Calculated properties

| crystal | symmetry | method | remark | formation energy referenced to the P-31c phases of CsSnBiBr6 and CsSnBiI6 [meV per atom] |
|---|---|---|---|---|
| CsSnBiI4Br2 | Cc | r2SCAN50 | doubtful: it includes the strain energy of another functional's geometry | -2.909 |
| CsSnBiI5Br | Cc | PBEsol | doubtful: the cell and its end members may not have kept one structure | -8.725 |